Simulation summary

monoclinic InCu2SbS4 (Cm) by a switching path (energies and Berry phases in r2SCAN+rVV10) -> ideal switching field 58.6 MV/cm
perovskite MnCaO3 (Pnma) by a symmetry test for polarity (on r2SCAN+U's structure) -> ideal switching field 0 MV/cm
triclinic Mo2Bi6TeO18 (P1) by a switching path (energies and Berry phases in r2SCAN) -> ideal switching field 5.3 MV/cm
Bi8Fe5Cr3O24 (P1) by a switching path (energies and Berry phases in r2SCAN+U) -> ideal switching field 2.9 MV/cm
orthorhombic NbFePbBaO6 (Pmn21) by a switching path (energies and Berry phases in r2SCAN) -> ideal switching field 2.0 MV/cm
perovskite MnNaF3 by a symmetry test for polarity (on r2SCAN+U's structure) -> ideal switching field 0 MV/cm
Zn2MnO3 (Cc) by a switching path (energies and Berry phases in r2SCAN+U) -> ideal switching field 17.3 MV/cm
RbCu2I3 (Cmcm) by a symmetry test for polarity (on r2SCAN+rVV10's structure) -> ideal switching field 0 MV/cm
monoclinic zinc titanium oxide (ZnTiO3) (C2/m) by a symmetry test for polarity (on r2SCAN's structure) -> ideal switching field 0 MV/cm